| Formula | Space group | Case | Theory | net magnetization [μB per atom] |
|---|---|---|---|---|
| FeMoPBi | Pm, monoclinic | lattice fixed to that of FeMoPSb | DFT-PBE | 0.1 |
| intermetallic LuNi$_9$Hg$_2$ | P4/mbm, tetragonal | - | DFT-PBE | 0.3 |